DFT results

r2SCAN+DMFT at 600 K, paramagnetic run on cubic BaPbNbVO6 (space group F-43m), double counting: following, kelvin: 600 finished: largest PM-state long-lived site magnetic moment along one axis calculated with DMFT = 1.91 μ_B
r2SCAN+DMFT at 600 K, paramagnetic run on SrTcO3 (space group Pm-3m), double counting: following, kelvin: 600 finished: largest PM-state long-lived site magnetic moment along one axis calculated with DMFT = 2.44 μ_B, largest equal-time local moment ⟨m_z²⟩^(1/2) from dynamical mean-field theory (DMFT) = 2.70 μ_B
r2SCAN+DMFT at 600 K, paramagnetic run on rhombohedral Ni5O8 (space group R-3m), double counting: following, kelvin: 600 finished: largest PM-state long-lived site magnetic moment along one axis calculated with DMFT = 1.84 μ_B
r2SCAN+DMFT at 600 K, paramagnetic run on trigonal NiAu3O6 (space group P3_121), double counting: following, kelvin: 600 finished: largest PM-state long-lived site magnetic moment along one axis calculated with DMFT = 0.98 μ_B